Simulation summary

Compound  Space group  System  Method  Minimum Al–F interatomic distance in charge state +3 [Å]  Minimum Al–F interatomic distance in charge state +1 [Å]
rutile magnesium fluoride  P4_2/mnm  Al interstitial defect  r2SCAN  1.73  1.81